Simulation summary

HSE06 hybrid DFT run on NiAuSn2 (Pmmn), (100) surface, 7.7 Å film (remark: doubtful: it includes the strain energy of another functional's geometry) finished: surface energy per unit area = 0.71 J m⁻²
LAK run on CrSeI (P21/m), Sb substituting for Se, 1 in 8 finished: net spin magnetisation per cell = 23 Bohr magnetons, maximum spin magnetic moment on a single atom = 3.232 Bohr magnetons
DFT-LDA run on IrPdPtAgO6 (R3) finished: electronic density of states near the Fermi level (within about 0.4 eV) = 0.635 states/eV per atom
r2SCAN+D3(BJ)-ATM run on BaH5O3Br (P4/nmm, #129), F_O (1-fold site), 1 in 12 finished: substitutional energy = 1.75 eV